formula  symmetry  functional  result
lanthanum yttrium scandium sulfide (LaY2ScS6)  R3  r2SCAN+rVV10  E above hull 95 meV atom⁻¹; cohesive energy E_c 5.89 eV/atom; crystallographic density D_x 3.68 g/cc
Sc-Nb-Fe compound ScNbFe2  P4/mmm  r2SCAN  reflectance at 450 nm 55 %; reflectance at 550 nm 54 %; reflectance at 633 nm 55 %; reflectance at 650 nm 56 %
lanthanum gold germanide (LaAuGe)  P-6m2  r2SCAN  Re(ε) at 633 nm 3.9; ε″(633 nm) 11
CoRuF6  R-3  r2SCAN+U  shear modulus 23.7 GPa; Young's modulus 58.1 GPa; Poisson's ratio ν 0.23; crystallographic density D_x 4.56 g/cc; hydrostatic bulk modulus 32.4 GPa; universal elastic anisotropy (A_U) 3.0
Ca2PtO4  Imma  r2SCAN shifted to the HSE06 gap  direct absorption edge (α = 1 μm⁻¹) 3.06 eV; theoretical excess of the optical onset over the energy gap 0.35 eV; direct absorption edge (α = 10 μm⁻¹) 4.39 eV; α_dir(589 nm) 0.00 per μm; ideal PCE at 0.5 μm absorber thickness (direct transitions only) 3.3 %
Ta-Nb-Rh compound Ta14NbRh  Cmmm  r2SCAN  second-order elastic constant C11 297 GPa; second-order elastic constant C12 161 GPa; second-order elastic constant C13 159 GPa; second-order elastic constant C22 298 GPa; second-order elastic constant C23 164 GPa; second-order elastic constant C33 299 GPa
Ti-Co-Zn compound Ti2CoZn2  I4/mmm  r2SCAN  reflectance at 450 nm 51 %; reflectance at 550 nm 53 %; reflectance at 633 nm 54 %; reflectance at 650 nm 54 %
CaBiF5  C2/c  r2SCAN  crystallographic density D_x 4.39 g/cc
lanthanum mercury iodide (La2HgI6)  P-31m  r2SCAN+rVV10  E above hull 137 meV atom⁻¹; cohesive energy E_c 3.43 eV/atom; crystallographic density D_x 4.68 g/cc; DFT+SOC formation energy -1.416 eV/atom
lanthanum rhodium palladium germanide (La3Rh2Pd2Ge4)  Immm  r2SCAN  Drude plasma frequency 3.49 eV; Fermi-surface rms average of v_F 4.09 ×10⁵ m/s; resistivity–mean free path product (ρλ) 17.5 ×10⁻¹⁶ Ω m²; min. plasma freq. 2.76 eV; maximum plasma energy ħω_p 3.91 eV; figure of merit ρλ along the optimal transport axis 13.0 ×10⁻¹⁶ Ω m²
copper cadmium palladium oxide (CuCdPdO4)  Imma  HSE06  theoretical band gap 1.97 eV
strontium rhodium iridium boride (Sr2Rh3Ir2B4)  Fmmm  r2SCAN  formation energy from the elements -0.66 eV/atom